Formula & Space group & System & Functional & Isotropic component of the boron-11 hyperfine interaction [MHz] & Dipolar hyperfine coupling T of ¹¹B (A∥ = a_iso + 2T) [MHz] & C_Q(¹¹B) [MHz] & N↑ − N↓ in the atom's Voronoi cell [electrons] \\
\hline
BN & F-43m & C on N's site next to C on N's site, charge -1, spin 1/2, about C2v symmetry, nucleus: B with 2 N at 1.55 Å and 2 C at 1.62 Å, 1.62 Å from the atom with the most spin & DD-PBE0 on HSE06 geometries & -21.6 & 15.8 & -0.69 & 0.128 \\